Calculated properties

Calculations on H interstitial in amorphous In-Sn-Zn-O (In:Sn:Zn = 4:1:1) (Δμ = 0 relative to ½H₂, EF = CBM, sample 6 with 150 atoms) with HSE06 (remark: a learned potential made the glass; the activation energy is too high, to judge by measurements on In-Ga-Zn oxides) yield an E_form,min + E_mig (long-range), charge +1 of -0.05 eV.
Calculations on a-Sn-Zn-O (Sn:Zn = 1:1) containing an H_i defect (Δμ = 0 relative to ½H₂, EF = CBM, sample 2 with 155 atoms) with HSE06 (relaxed in HSE06) (remark: a learned potential made the glass; the activation energy is too high, to judge by measurements on In-Ga-Zn oxides) yield an E_form,min + E_mig (long-range), charge +1 of -0.05 eV.
Calculations on interstitial H in amorphous In-Ge oxide (In:Ge = 5:1) (155-atom sample no. 3, Fermi level at the conduction band minimum, against ½H2) with DD-PBE0 (remark: a learned potential made the glass; the activation energy is too high, to judge by measurements on In-Ga-Zn oxides) yield an E_form,min + E_mig (long-range), charge +1 of 0.35 eV.
With HSE06 (relaxed in HSE06), we obtain for a-In-W-O (In:W = 5:1) containing an H_i defect (Δμ = 0 relative to ½H₂, EF = CBM, sample 5 with 165 atoms) (remark: a learned potential made the glass; the activation energy is too high, to judge by measurements on In-Ga-Zn oxides) an E_form,min + E_mig (long-range), charge +1 of 0.37 eV.